{"compound": "Al substituting for W at the (211) twin boundary in C11b WSi2", "system": "substituting on the most compressed W site, one solute atom per 0.85 nm²", "method": "r2SCAN", "remark": "not checked against measurements", "segregation energy from a substitutional site in bulk WSi2 (negative if bound) [eV]": -0.63}